Computed values

Within HSE06 (partly with r2SCAN force constants) + T-matrix and Boltzmann transport, interstitial Mn in C [Fd-3m] (charge +1, no free-carrier scattering, 1e20 defects/cm³) (remark: the same calculation in r2SCAN missed its lab check on dopants that give free carriers; from a small supercell, whose images affect the defect strongly) is found to have a phonon heat conductivity at a temperature of 200 K of 542 W m⁻¹ K⁻¹, a phonon heat conductivity at a temperature of 400 K of 323 W m⁻¹ K⁻¹ and a phonon heat conductivity at a temperature of 600 K of 308 W m⁻¹ K⁻¹.